a free pair of neutral titanium and arsenic atoms (energies in the center-of-mass system, collision at zero impact parameter, lowest state found) was studied in scalar-relativistic r2SCAN (remark: not checked against measurements; r2SCAN's free Ti atom has a configuration that isn't the lowest in CCSD(T)), where its classical turning point at 1 eV equals 1.754 Å, its classical turning point at 3 eV equals 1.676 Å, its classical turning point at 10 eV equals 1.504 Å, its classical turning point at 30 eV equals 1.282 Å and its classical turning point at 100 eV equals 1.016 Å.
a free pair of neutral boron and sodium atoms (energies in the center-of-mass system, collision at zero impact parameter, lowest state found) was studied in scalar-relativistic LDA (remark: not checked against measurements), where its classical turning point at 1 eV equals 1.663 Å, its classical turning point at 3 eV equals 1.461 Å, its classical turning point at 10 eV equals 1.131 Å, its classical turning point at 30 eV equals 0.840 Å, its classical turning point at 100 eV equals 0.599 Å and its classical turning point at 300 eV equals 0.4145 Å.
an isolated pair of neutral Br and Nb atoms (lowest electronic state found, head-on collision, by centre-of-mass energy) was studied in scalar-relativistic r2SCAN (remark: not checked against measurements), where its classical turning point at 1000 eV equals 0.630 Å and its classical turning point at 3000 eV equals 0.4529 Å.
a free pair of neutral beryllium and indium atoms (energies in the center-of-mass system, collision at zero impact parameter, lowest state found) was studied in scalar-relativistic PBE0 (remark: not checked against measurements), where its classical turning point at 1000 eV equals 0.3658 Å and its classical turning point at 3000 eV equals 0.2279 Å.
Within scalar-relativistic MP2, a free pair of neutral oxygen and indium atoms (energies in the center-of-mass system, collision at zero impact parameter, lowest state found) (remark: not checked against measurements) is found to have a classical turning point at 1000 eV of 0.4637 Å and a classical turning point at 3000 eV of 0.2994 Å.
Within scalar-relativistic ωB97M-V, a free pair of neutral beryllium and fluorine atoms (energies in the center-of-mass system, collision at zero impact parameter, lowest state found) (remark: not checked against measurements) is found to have a classical turning point at 1 eV of 0.967 Å, a classical turning point at 3 eV of 0.934 Å, a classical turning point at 10 eV of 0.851 Å, a classical turning point at 30 eV of 0.725 Å, a classical turning point at 100 eV of 0.537 Å and a classical turning point at 300 eV of 0.3345 Å.
a free pair of neutral fluorine and aluminum atoms (energies in the center-of-mass system, collision at zero impact parameter, lowest state found) was studied in scalar-relativistic CCSD(T) (remark: not checked against measurements), where its classical turning point at 1000 eV equals 0.3227 Å and its classical turning point at 3000 eV equals 0.1918 Å.
a free pair of neutral ruthenium and bismuth atoms (energies in the center-of-mass system, collision at zero impact parameter, lowest state found) was studied in scalar-relativistic MP2 (remark: not checked against measurements; lacks spin-orbit coupling, which matters here; less sure, as one determinant describes the pair poorly), where its classical turning point at 100 eV equals 1.268 Å.
an isolated system of two neutral neon atoms (energies in the center-of-mass system, collision at zero impact parameter, lowest state found) was studied in scalar-relativistic r2SCAN (remark: this method missed its lab check on noble gases' repulsion below 80 eV), where its classical turning point at 1000 eV equals 0.3078 Å and its classical turning point at 3000 eV equals 0.1763 Å.
Within scalar-relativistic MP2, a free pair of neutral potassium and krypton atoms (energies in the center-of-mass system, collision at zero impact parameter, lowest state found) (remark: not checked against measurements) is found to have a classical turning point at 1 eV of 2.514 Å, a classical turning point at 3 eV of 2.192 Å, a classical turning point at 10 eV of 1.827 Å, a classical turning point at 30 eV of 1.474 Å, a classical turning point at 100 eV of 1.092 Å and a classical turning point at 300 eV of 0.805 Å.
a free pair of neutral molybdenum and barium atoms (energies in the center-of-mass system, collision at zero impact parameter, lowest state found) was studied in scalar-relativistic CCSD(T) (remark: not checked against measurements; less sure, as one determinant describes the pair poorly), where its classical turning point at 1 eV equals 2.199 Å and its classical turning point at 3 eV equals 1.979 Å.
Within scalar-relativistic LDA, a free pair of neutral magnesium and arsenic atoms (energies in the center-of-mass system, collision at zero impact parameter, lowest state found) (remark: not checked against measurements) is found to have a classical turning point at 1 eV of 1.869 Å, a classical turning point at 3 eV of 1.733 Å, a classical turning point at 10 eV of 1.491 Å, a classical turning point at 30 eV of 1.191 Å, a classical turning point at 100 eV of 0.898 Å and a classical turning point at 300 eV of 0.682 Å.
an isolated system of two neutral molybdenum atoms (energies in the center-of-mass system, collision at zero impact parameter, lowest state found) was studied in scalar-relativistic Hartree-Fock (remark: not checked against measurements), where its classical turning point at 3 eV equals 1.966 Å, its classical turning point at 10 eV equals 1.604 Å, its classical turning point at 30 eV equals 1.362 Å, its classical turning point at 100 eV equals 1.120 Å, its classical turning point at 300 eV equals 0.906 Å and its classical turning point at 1000 eV equals 0.672 Å.
Within scalar-relativistic LDA, an isolated pair of neutral Kr and Pd atoms (lowest electronic state found, head-on collision, by centre-of-mass energy) (remark: not checked against measurements) is found to have a classical turning point at 1 eV of 1.938 Å, a classical turning point at 3 eV of 1.814 Å, a classical turning point at 10 eV of 1.613 Å, a classical turning point at 30 eV of 1.390 Å, a classical turning point at 100 eV of 1.129 Å and a classical turning point at 300 eV of 0.902 Å.
a free pair of neutral palladium and barium atoms (energies in the center-of-mass system, collision at zero impact parameter, lowest state found) was studied in scalar-relativistic CCSD(T) (remark: not checked against measurements; less sure, as one determinant describes the pair poorly), where its classical turning point at 1000 eV equals 0.726 Å.
a free pair of neutral helium and chromium atoms (energies in the center-of-mass system, collision at zero impact parameter, lowest state found) was studied in scalar-relativistic CCSD(T) (remark: not checked against measurements), where its classical turning point at 1 eV equals 1.651 Å, its classical turning point at 3 eV equals 1.339 Å, its classical turning point at 10 eV equals 1.049 Å, its classical turning point at 30 eV equals 0.803 Å, its classical turning point at 100 eV equals 0.543 Å and its classical turning point at 300 eV equals 0.3659 Å.
Within scalar-relativistic ωB97M-V, a free pair of neutral indium and hafnium atoms (energies in the center-of-mass system, collision at zero impact parameter, lowest state found) (remark: not checked against measurements) is found to have a classical turning point at 300 eV of 0.971 Å, a classical turning point at 1000 eV of 0.731 Å and a classical turning point at 3000 eV of 0.538 Å.
a free pair of neutral sulfur and xenon atoms (energies in the center-of-mass system, collision at zero impact parameter, lowest state found) was studied in scalar-relativistic r2SCAN (remark: not checked against measurements), where its classical turning point at 1000 eV equals 0.586 Å and its classical turning point at 3000 eV equals 0.3926 Å.
Within scalar-relativistic MP2, an isolated pair of neutral Be and Cl atoms (lowest electronic state found, head-on collision, by centre-of-mass energy) (remark: not checked against measurements) is found to have a classical turning point at 1000 eV of 0.2647 Å and a classical turning point at 3000 eV of 0.1424 Å.
an isolated pair of neutral Co and In atoms (lowest electronic state found, head-on collision, by centre-of-mass energy) was studied in scalar-relativistic CCSD(T) (remark: not checked against measurements; less sure, as one determinant describes the pair poorly), where its classical turning point at 1 eV equals 1.974 Å, its classical turning point at 3 eV equals 1.845 Å, its classical turning point at 10 eV equals 1.616 Å and its classical turning point at 30 eV equals 1.371 Å.
Within scalar-relativistic CCSD(T), an isolated pair of neutral F and Tc atoms (lowest electronic state found, head-on collision, by centre-of-mass energy) (remark: not checked against measurements) is found to have a classical turning point at 1 eV of 1.441 Å, a classical turning point at 3 eV of 1.389 Å, a classical turning point at 10 eV of 1.257 Å, a classical turning point at 30 eV of 1.074 Å, a classical turning point at 100 eV of 0.848 Å and a classical turning point at 300 eV of 0.657 Å.
Within scalar-relativistic ωB97M-V, a free pair of neutral hydrogen and nitrogen atoms (energies in the center-of-mass system, collision at zero impact parameter, lowest state found) (remark: not checked against measurements) is found to have a classical turning point at 1 eV of 0.705 Å, a classical turning point at 3 eV of 0.663 Å, a classical turning point at 10 eV of 0.572 Å, a classical turning point at 30 eV of 0.4484 Å, a classical turning point at 100 eV of 0.2928 Å and a classical turning point at 300 eV of 0.1625 Å.
Within scalar-relativistic MP2, an isolated pair of neutral B and Xe atoms (lowest electronic state found, head-on collision, by centre-of-mass energy) (remark: not checked against measurements) is found to have a classical turning point at 1 eV of 2.178 Å, a classical turning point at 3 eV of 1.830 Å, a classical turning point at 10 eV of 1.493 Å, a classical turning point at 30 eV of 1.211 Å, a classical turning point at 100 eV of 0.896 Å and a classical turning point at 1000 eV of 0.4144 Å.
a free pair of neutral germanium and xenon atoms (energies in the center-of-mass system, collision at zero impact parameter, lowest state found) was studied in scalar-relativistic LDA (remark: not checked against measurements), where its classical turning point at 1 eV equals 2.249 Å, its classical turning point at 3 eV equals 2.052 Å, its classical turning point at 10 eV equals 1.773 Å, its classical turning point at 30 eV equals 1.488 Å, its classical turning point at 100 eV equals 1.167 Å and its classical turning point at 300 eV equals 0.907 Å.
Within scalar-relativistic MP2, an isolated pair of neutral Sc and Fe atoms (lowest electronic state found, head-on collision, by centre-of-mass energy) (remark: not checked against measurements; far from CCSD(T), as second order isn't enough) is found to have a classical turning point at 3 eV of 1.266 Å, a classical turning point at 10 eV of 1.198 Å and a classical turning point at 30 eV of 1.073 Å.
Within scalar-relativistic Hartree-Fock, a free pair of neutral sulfur and cobalt atoms (energies in the center-of-mass system, collision at zero impact parameter, lowest state found) (remark: not checked against measurements) is found to have a classical turning point at 1000 eV of 0.471 Å and a classical turning point at 3000 eV of 0.3154 Å.
Within scalar-relativistic ωB97M-V, an isolated pair of neutral Kr and Hf atoms (lowest electronic state found, head-on collision, by centre-of-mass energy) (remark: not checked against measurements; lacks spin-orbit coupling, which matters here) is found to have a classical turning point at 1 eV of 2.475 Å, a classical turning point at 3 eV of 2.154 Å, a classical turning point at 10 eV of 1.812 Å, a classical turning point at 30 eV of 1.507 Å and a classical turning point at 100 eV of 1.191 Å.
a free pair of neutral copper and indium atoms (energies in the center-of-mass system, collision at zero impact parameter, lowest state found) was studied in scalar-relativistic PBE0 (remark: not checked against measurements), where its classical turning point at 1000 eV equals 0.621 Å and its classical turning point at 3000 eV equals 0.4493 Å.
Within scalar-relativistic LDA, a free pair of neutral argon and platinum atoms (energies in the center-of-mass system, collision at zero impact parameter, lowest state found) (remark: not checked against measurements) is found to have a classical turning point at 300 eV of 0.843 Å, a classical turning point at 1000 eV of 0.612 Å and a classical turning point at 3000 eV of 0.432 Å.
Within scalar-relativistic PBE0, a free pair of neutral silver and rhenium atoms (energies in the center-of-mass system, collision at zero impact parameter, lowest state found) (remark: not checked against measurements; lacks spin-orbit coupling, which matters here) is found to have a classical turning point at 1 eV of 2.114 Å, a classical turning point at 3 eV of 1.972 Å, a classical turning point at 10 eV of 1.742 Å, a classical turning point at 30 eV of 1.484 Å and a classical turning point at 100 eV of 1.203 Å.
Within scalar-relativistic Hartree-Fock, a free pair of neutral silver and thallium atoms (energies in the center-of-mass system, collision at zero impact parameter, lowest state found) (remark: not checked against measurements; lacks spin-orbit coupling, which matters here) is found to have a classical turning point at 1 eV of 2.281 Å, a classical turning point at 3 eV of 2.099 Å, a classical turning point at 10 eV of 1.830 Å, a classical turning point at 30 eV of 1.571 Å and a classical turning point at 100 eV of 1.284 Å.
a free pair of neutral strontium and gold atoms (energies in the center-of-mass system, collision at zero impact parameter, lowest state found) was studied in scalar-relativistic Hartree-Fock (remark: not checked against measurements), where its classical turning point at 1000 eV equals 0.719 Å and its classical turning point at 3000 eV equals 0.524 Å.